At the DD-PBE0 on HSE06 geometries level, aluminum substituting for gallium paired with the oxygen self-interstitial (Al_Ga–O_i) in Ga1 In1 O4 Zn1 (P2/m) (Ga and Zn ordered in rows, charge +1, spin 1/2, about Cs symmetry) shows a summed spin population Σρ(Al) of 0.00 electrons, a summed spin population Σρ(Ga) of 0.00 electrons, a summed spin population Σρ(In) of 0.01 electrons, a summed spin population Σρ(O) of 0.99 electrons and a summed spin population Σρ(Zn) of 0.00 electrons.